Computed values

Calculations on Ga at the Nb position (Ga_Nb) in a sheet of NbMoSe4 (dopant: Ga, 25%) with GFN1-xTB (tight binding) yield a density of states within about 0.4 eV of the Fermi level of 0.580 states/eV per atom.

With LDA, we obtain for Mn at the Cr position (Mn_Cr) (7-fold site) in Cr5Te8 in C2/m (1 out of 10) a spin polarisation near the Fermi level of 8.33 %, a net spin moment of the cell of 16.95 μB and a largest spin moment on one atom of 2.786 μB.

With LDA, we obtain for V3Bi2 in R-3m a density of states within about 0.4 eV of the Fermi level of 0.957 states/eV per atom.

Calculations on a neutral Te vacancy (V_Te) in ordered Ta0.5Nb0.5STe in P-6m2 (24-atom host supercell) with r2SCAN+D3(BJ)-ATM (remark: doubtful) yield a density of states within about 0.4 eV of the Fermi level of 0.623 states/eV per atom.

Calculations on Li2SnF6 in P-31m with RPBE yield a formation energy of -2.69 eV per atom.

With LDA, we obtain for ordered LiZnAs0.25P0.75 in P-43m a density of 4.214 g/cm³, a mean distance to the nearest neighbour of 2.437 Å, a lattice constant a of 5.648 Å, a mean distance from P to its 8 nearest neighbours of 2.435 Å and a mean distance from As to its 8 nearest neighbours of 2.476 Å.

Calculations on Bi2Sb2S3Te3 in Cm with r2SCAN0 yield a calculated widest gap near the Fermi level of 1.328 eV and a calculated gap between filled and empty levels of 1.328 eV.

Calculations on a sheet of 4H-SnS2 in P63mc (1 layer) with PBE+D3(BJ) yield a formation energy of -0.45 eV per atom.